optB86b-vdW on r²SCAN geometries run on TaN (tantalum nitride) (P6̄m2), Sb solute, Δμi ≤ 0 and vacancy E_f ≥ 0 as the only bounds on the rich limits, no limits from other compounds (remark: not checked against measurements) finished: activation energy for interstitial diffusion at equilibrium under Ta-rich conditions, referenced to the most stable site = 13.28 eV, activation energy for interstitial diffusion at equilibrium under N-rich conditions, referenced to the most stable site = 15.95 eV